4H-SiC (P63mc) with Cd on 2.78% of the C sites (1.3×10²¹ cm⁻³), periodic array of neutral dopants, site beside 4 Si (hexagonal), at the undoped r2SCAN lattice, site symmetry 3m, no spin-orbit coupling
functional: r²SCAN
remark: not checked against measurements; another form is close in energy, and other methods may prefer it
calculated mean energy of the second-lowest impurity band in the gap above the valence band edge: 1.96 eV
calculated lower edge of the second-lowest in-gap impurity band relative to the valence band maximum: 1.66 eV
calculated maximum energy of the second-lowest defect band in the gap above the VBM: 2.63 eV
filling of the second-lowest impurity band in the gap: 80 %
share on Cd of the second-lowest impurity band in the gap: 29 %
cadmium-neighbour weight of the 2nd-lowest impurity band in the gap: 30 %